C2Br4S2 (space group P21/c); r²SCAN+D3(BJ) (remark: doubtful); conduction-band effective mass 1.96 m_e
InAlTeS5 (space group P1); GGA-PBEsol; conduction-band effective mass 0.84 m_e
CaOsO4 (space group I41/a); r²SCAN+rVV10 (remark: doubtful); conduction-band effective mass 2.12 m_e
ScGe2InSeS4 (space group Cm); mTASK; conduction-band effective mass 0.44 m_e